Calculated properties

According to r2SCAN, Sc4AsS3 (Cmmm) has a calculated density of 3.96 g/cc, an energy relative to competing phases of 12 meV/atom, an E_coh of 5.47 eV atom⁻¹ and an electronic density of states at the Fermi level N(E_F) of 0.46 per eV per atom.

At the r2SCAN level, C15 Mg2La (Fd-3m) shows a calculated density of 3.66 g/cc, an energy relative to competing phases of -6 meV/atom and an electronic density of states at the Fermi level N(E_F) of 0.74 per eV per atom. Measurements on it find a density of 3.677 g/cm³.

At the r2SCAN level, tetragonal TiMg2O4 (P4122) shows a calculated density of 3.57 g/cc, an energy relative to competing phases of 6 meV/atom and an E_coh of 5.94 eV atom⁻¹. As measured, TiMg2O4 (P4122) has a density of 3.52 g/cm³ (tetragonal).

At the r2SCAN level, tetragonal Ni4ErP2 (P42/mnm) shows a calculated density of 8.77 g/cc, an energy relative to competing phases of -1 meV/atom and an electronic density of states at the Fermi level N(E_F) of 0.69 per eV per atom.

At the r2SCAN level, cubic Be13Mg (Fm-3c) shows a calculated density of 1.83 g/cc, an energy relative to competing phases of 1 meV/atom, an E_coh of 3.65 eV atom⁻¹ and an electronic density of states at the Fermi level N(E_F) of 0.10 per eV per atom. Experimentally, it has a density of 1.79 g/cm³ (298 K).

According to r2SCAN, cubic Co7V (Fm-3m) has a calculated density of 8.73 g/cc, an energy relative to competing phases of 61 meV/atom, an E_coh of 4.70 eV atom⁻¹ and an electronic density of states at the Fermi level N(E_F) of 0.74 per eV per atom.

At the r2SCAN level, rhombohedral Nb2HfC2 (R-3m) shows a calculated density of 9.59 g/cc, an energy relative to competing phases of 8 meV/atom and an electronic density of states at the Fermi level N(E_F) of 0.22 per eV per atom.

At the r2SCAN level, tetragonal Al8Cu4Tb (I4/mmm) shows a calculated density of 5.37 g/cc, an energy relative to competing phases of -8 meV/atom and an electronic density of states at the Fermi level N(E_F) of 0.25 per eV per atom.

At the r²SCAN+rVV10 level, orthorhombic Dy2CN3Br (Cmmm) shows a calculated density of 6.88 g/cc.

According to r2SCAN, tetragonal PdNa2H2 (I4/mmm) has a calculated density of 3.64 g/cc, an energy relative to competing phases of -37 meV/atom, an E_coh of 2.51 eV atom⁻¹ and an electronic density of states at the Fermi level N(E_F) of 0.07 per eV per atom.

At the r²SCAN+U level, NiGeF6 (R-3) shows a calculated density of 4.43 g/cc and an energy relative to competing phases of -92 meV/atom.

According to r2SCAN, tetragonal AlZn2AgS4 (I-42m) has a calculated density of 4.02 g/cc, an energy relative to competing phases of 13 meV/atom and an E_coh of 3.58 eV atom⁻¹.

According to r2SCAN, orthorhombic AuZnCsSe2 (Cmme) has a calculated density of 6.27 g/cc, an energy relative to competing phases of -12 meV/atom and an E_coh of 3.02 eV atom⁻¹.

At the r2SCAN level, orthorhombic CaCl2 (Pbcn) shows a calculated density of 2.21 g/cc, an energy relative to competing phases of -253 meV/atom and an E_coh of 4.30 eV atom⁻¹. Experimentally, CaCl2 (Pnnm) has a cohesive energy of 4.23 eV per atom. Experimentally, CaCl2 (hydrophilite, Pnnm) has a density of 2.15 g/cm³.

According to r2SCAN, monoclinic Nb3KO8 (P21/c) has a calculated density of 4.64 g/cc, an energy relative to competing phases of 30 meV/atom and an E_coh of 6.40 eV atom⁻¹.

According to r2SCAN, ZnSnSb2 (I-42d) has a calculated density of 5.62 g/cc, an energy relative to competing phases of -39 meV/atom and an E_coh of 2.55 eV atom⁻¹. In experiments on it, the density is 5.752 g/cm³ (chalcopyrite, X-ray).

According to r2SCAN, monoclinic Hf3ScSi4 (Pm) has a calculated density of 8.40 g/cc, an energy relative to competing phases of 13 meV/atom, an E_coh of 6.07 eV atom⁻¹ and an electronic density of states at the Fermi level N(E_F) of 0.41 per eV per atom.

According to r²SCAN+rVV10, tetragonal HgMgSi2P4 (I-4) has a calculated density of 4.04 g/cc, an energy relative to competing phases of 1 meV/atom and an E_coh of 3.62 eV atom⁻¹.

According to r2SCAN, orthorhombic ZnHg2Se3 (Imm2) has a calculated density of 7.21 g/cc, an energy relative to competing phases of 15 meV/atom and an E_coh of 2.10 eV atom⁻¹.

At the r2SCAN level, orthorhombic CoB (Pnma) shows a calculated density of 7.67 g/cc, an energy relative to competing phases of -128 meV/atom, an E_coh of 5.75 eV atom⁻¹ and an electronic density of states at the Fermi level N(E_F) of 0.11 per eV per atom. As measured, it has a density of 7.25 g/cm³ (single crystal, 291 K, specific gravity).

According to r²SCAN+U, A-site-ordered perovskite Ti4Cu3CaO12 has a calculated density of 5.04 g/cc and an energy relative to competing phases of 1 meV/atom.

According to r2SCAN, DyTiFe5Co6 (Imm2) has a calculated density of 8.38 g/cc, an energy relative to competing phases of 124 meV/atom and an electronic density of states at the Fermi level N(E_F) of 0.76 per eV per atom.

At the r2SCAN level, orthorhombic Sc4P3S (Cmmm) shows a calculated density of 3.42 g/cc, an energy relative to competing phases of 2 meV/atom, an E_coh of 5.51 eV atom⁻¹ and an electronic density of states at the Fermi level N(E_F) of 0.22 per eV per atom.

At the r2SCAN level, triclinic TlGeF3 (P1) shows a calculated density of 5.35 g/cc, an energy relative to competing phases of 89 meV/atom and an E_coh of 3.85 eV atom⁻¹.

According to r2SCAN, cubic InLa2Te (Fm-3m) has a calculated density of 6.87 g/cc, an energy relative to competing phases of 350 meV/atom, an E_coh of 4.04 eV atom⁻¹ and an electronic density of states at the Fermi level N(E_F) of 1.18 per eV per atom.

According to r2SCAN, hexagonal In3ZnCo2Sc3 (P-62m) has a calculated density of 6.58 g/cc, an energy relative to competing phases of 77 meV/atom, an E_coh of 3.69 eV atom⁻¹ and an electronic density of states at the Fermi level N(E_F) of 0.40 per eV per atom.

According to r2SCAN, Sc3Ti5N8 (R-3m) has a calculated density of 5.01 g/cc, an energy relative to competing phases of 8 meV/atom, an E_coh of 6.64 eV atom⁻¹ and an electronic density of states at the Fermi level N(E_F) of 0.36 per eV per atom.

At the r2SCAN level, chalcopyrite BeGeP2 shows a calculated density of 3.40 g/cc, an energy relative to competing phases of -40 meV/atom and an E_coh of 3.95 eV atom⁻¹.

At the r²SCAN+D4 level, orthorhombic GeSe shows a calculated density of 5.25 g/cc and an energy relative to competing phases of 18 meV/atom. In the lab, GeSe (Pnma) shows a density of 5.6 g/cm³.

At the r²SCAN+rVV10 level, monoclinic GaYTe2 (P21/m) shows a calculated density of 6.43 g/cc, an energy relative to competing phases of 57 meV/atom and an E_coh of 4.20 eV atom⁻¹.

According to r2SCAN, rhombohedral Cu3Ni3Ti2 (R32) has a calculated density of 7.88 g/cc, an energy relative to competing phases of 34 meV/atom, an E_coh of 4.63 eV atom⁻¹ and an electronic density of states at the Fermi level N(E_F) of 0.47 per eV per atom.

At the r2SCAN level, orthorhombic ZnCu4Pt3 (Pmmm) shows a calculated density of 14.25 g/cc, an energy relative to competing phases of 21 meV/atom, an E_coh of 4.51 eV atom⁻¹ and an electronic density of states at the Fermi level N(E_F) of 0.38 per eV per atom.